Computed values

Calculations on C17H16O4S2 (C2/c, No. 15) with r2SCAN+rVV10 yield an electron band mass of 5.20 m_0.